Simulation summary

At the r²SCAN on HSE06 geometries level, C on N's site next to Hf on Al's site in wurtzite AlN in P63mc (charge -1, spin 1/2, about Cs symmetry, nucleus: Al with 4 N at 1.90 to 1.94 Å, 2.95 Å from the atom with the most spin, mean of 2 alike) shows a quadrupole coupling constant CQ(²⁷Al) of -1.64 MHz and a Voronoi atomic spin population ρ of 0.146 electrons.